DFT results

According to r2SCAN+rVV10, the band of the Hf-O stretch of OH bonded to Hf (mixed with the bend of OH bonded to Hf; the 2nd highest in wavenumber of 3 such; one mode per cell) at the reacting site before the step Hf-O-H* + TiCl4 → Hf-O-TiCl3* + HCl (earlier: HfCl4 binds at O-H and loses Cl as HCl, then H2O replaces the grafted group's Cl with OH, releasing HCl (three times)) on α-cristobalite SiO₂(101) surface with 4.9 single silanol groups per nm² (supercell cross-section 1.6 nm²) has a mean bond distance of the stretching bonds of 1.987 Å and a Cartesian force constant of the bonded pair projected onto the bond axis of 17.2 eV/Å².